{"formula": "4H-SiC(0001) with a monolayer of H (one on each outermost Si atom)", "case": "etch step (*C)3SiH + NF2(g) → (*C)3Si• + NHF2(g) (NF2• taking H), cell area 0.98 nm²", "xc": "transition-state theory on RPBE//r2SCAN+rVV10", "remark": "r2SCAN+rVV10 missed its lab check on barriers; on the hexagonally stacked one of this polytype's two terraces; semilocal DFT tends to lower or remove radicals' barriers; the products lie above the transition state", "log10 reaction rate (s⁻¹ per free site, from gas, 1 Torr, 25 °C)": -11.1, "log10 reaction rate (s⁻¹ per free site, from gas, 1 Torr, 250 °C)": -5.2, "log10 reaction rate (s⁻¹ per free site, from gas, 1 Torr, 600 °C)": -1.9}
{"formula": "α-cristobalite SiO2(101) with 4.9 single silanols per nm²", "case": "reaction O-HfCl3* + H2Se → O-HfCl2(SeH)* + HCl (co-reactant's ligand exchange; following O-H* + HfCl4 → O-HfCl3* + HCl; the grafted Hf is bonded to one O and one OH of the surface), 1.63 nm² cell", "xc": "transition-state theory on rev-vdW-DF2//r2SCAN+rVV10", "remark": "r2SCAN+rVV10 missed its lab check on barriers; a lower path may exist; the products lie above the transition state", "base-10 logarithm of the per-site rate (s⁻¹, per free site) of barrier crossing from the gas at 1 Torr and 100 °C": -4.7, "base-10 logarithm of the per-site rate (s⁻¹, per free site) of barrier crossing from the gas at 1 Torr and 200 °C": -3.4, "base-10 logarithm of the per-site rate (s⁻¹, per free site) of barrier crossing from the gas at 1 Torr and 300 °C": -2.6, "base-10 logarithm of the per-site rate (s⁻¹, per free site) of barrier crossing from the gas at 1 Torr and 400 °C": -1.9, "log10 of the rate constant in s⁻¹ from the adsorbed state at 100 °C": 1.1, "log10 of the rate constant in s⁻¹ from the adsorbed state at 200 °C": 3.4}
{"formula": "Cl-covered Si(001)-2×1 with rebonded SB steps", "case": "reaction Ge2H6(g) + Cl* → GeH3* + GeH3Cl(g) (exchange with a surface group; the two bonds swap partners) at a surface Si atom that is rebonded to a step, 4.73 nm² supercell", "xc": "transition-state theory on HSE06-D3(BJ)//r2SCAN+rVV10", "remark": "not checked against measurements", "base-10 logarithm of the per-site rate (s⁻¹, per free site) of barrier crossing from the gas at 1 Torr and 400 °C": -12.3, "base-10 logarithm of the per-site rate (s⁻¹, per free site) of barrier crossing from the gas at 1 Torr and 600 °C": -9.1, "base-10 logarithm of the per-site rate (s⁻¹, per free site) of barrier crossing from the gas at 1 Torr and 800 °C": -7.0, "base-10 logarithm of the per-site rate (s⁻¹, per free site) of barrier crossing from the gas at 1 Torr and 1000 °C": -5.6, "log10 of the rate constant in s⁻¹ from the adsorbed state at 400 °C": -4.2, "log10 of the rate constant in s⁻¹ from the adsorbed state at 600 °C": -0.5}
{"formula": "clean AlN(0001) surface with aluminum adatoms in a (2×2) arrangement", "case": "reaction GeH4(g) → GeH3* + H* (dissociative adsorption; GeH3 goes to the Al rest atom and H to the Al adatom) at an adatom and the nearest rest atom (bare Al and bare Al), 1.00 nm² supercell", "xc": "transition-state theory on ωB97M-V//r2SCAN+rVV10", "remark": "r2SCAN+rVV10 missed its lab check on barriers; one fragment hasn't reached its own site", "base-10 logarithm of the per-site rate (s⁻¹, per free site) of barrier crossing from the gas at 1 Torr and 1100 °C": 4.0, "base-10 logarithm of the per-site rate (s⁻¹, per free site) of barrier crossing from the gas at 1 Torr and 1350 °C": 3.9, "base-10 logarithm of the per-site rate (s⁻¹, per free site) of barrier crossing from the gas at 1 Torr and 1600 °C": 3.9, "log10 of the rate constant in s⁻¹ from the adsorbed state at 1100 °C": 11.1, "log10 of the rate constant in s⁻¹ from the adsorbed state at 1350 °C": 11.3, "log10 of the rate constant in s⁻¹ from the adsorbed state at 1600 °C": 11.4}
{"formula": "hydrogen-covered germanium (110) surface", "case": "reaction SiCl2(g) + H* → SiHCl2* (insertion in a surface bond) at a surface Ge atom, 1.36 nm² supercell", "xc": "transition-state theory on r2SCAN+rVV10", "remark": "not checked against measurements", "base-10 logarithm of the per-site rate (s⁻¹, per free site) of barrier crossing from the gas at 1 Torr and 300 °C": 0.7, "base-10 logarithm of the per-site rate (s⁻¹, per free site) of barrier crossing from the gas at 1 Torr and 400 °C": 0.8, "base-10 logarithm of the per-site rate (s⁻¹, per free site) of barrier crossing from the gas at 1 Torr and 500 °C": 1.0, "log10 of the rate constant in s⁻¹ from the adsorbed state at 300 °C": 6.8, "log10 of the rate constant in s⁻¹ from the adsorbed state at 400 °C": 7.6, "log10 of the rate constant in s⁻¹ from the adsorbed state at 500 °C": 8.3}
{"formula": "(100) surface of Si0.5Ge0.5 in the 2×1 reconstruction with one Cl at each end of every dimer", "case": "etch step (*Ge)(*Si)GeCl2 + HCl(g) → (*Si)GeCl3 + *GeH (HCl breaking the Ge-Ge back bond; once the site has reacted with 1 Cl2), at the Ge that starts bonded to Cl at 2.18, Cl at 2.27, Si at 2.44 and Ge at 2.52 Å, whose 2.52 Å bond breaks, 1.22 nm² cell", "xc": "transition-state theory on HSE06-D3(BJ)//r2SCAN+rVV10", "remark": "r2SCAN+rVV10 missed its lab check on barriers; includes the strain of a crowded layer; one random arrangement of the alloy", "log10 reaction rate (s⁻¹ per free site, from gas, 1 Torr, 25 °C)": -21.1, "log10 reaction rate (s⁻¹ per free site, from gas, 1 Torr, 250 °C)": -10.5, "log10 reaction rate (s⁻¹ per free site, from gas, 1 Torr, 600 °C)": -4.8, "log10 of the rate constant in s⁻¹ for reaction from the adsorbed state at 25 °C": -14.7, "log10 of the rate constant in s⁻¹ for reaction from the adsorbed state at 250 °C": -3.3}
{"formula": "bare anatase TiO2(101)", "case": "etch step SOCl2(g) → Cl (on 1 Ti) + SOCl (on 1 O and 1 Ti) (SOCl2 breaking its S-Cl bond), 1.16 nm² cell", "xc": "transition-state theory on r2SCAN+rVV10", "remark": "not checked against measurements", "log10 reaction rate (s⁻¹ per free site, from gas, 1 Torr, 250 °C)": 3.4, "log10 reaction rate (s⁻¹ per free site, from gas, 1 Torr, 600 °C)": 2.3, "log10 of the rate constant in s⁻¹ for reaction from the adsorbed state at 25 °C": 4.8, "log10 of the rate constant in s⁻¹ for reaction from the adsorbed state at 250 °C": 7.9, "log10 of the rate constant in s⁻¹ for reaction from the adsorbed state at 600 °C": 9.6}
{"formula": "clean GaAs(001)-c(4×4)α", "case": "reaction CBr4(g) → CBr3* + Br* (dissociative adsorption; CBr3 goes to the As atom and Br to the Ga atom) at the two atoms of one dimer (bare Ga and bare As), the dimer is the middle one of its block, 1.28 nm² cell", "xc": "transition-state theory on RPBE//r2SCAN+rVV10", "remark": "r2SCAN+rVV10 missed its lab check on barriers", "base-10 logarithm of the per-site rate (s⁻¹, per free site) of barrier crossing from the gas at 1 Torr and 400 °C": -1.0, "base-10 logarithm of the per-site rate (s⁻¹, per free site) of barrier crossing from the gas at 1 Torr and 550 °C": -0.5, "base-10 logarithm of the per-site rate (s⁻¹, per free site) of barrier crossing from the gas at 1 Torr and 700 °C": -0.1}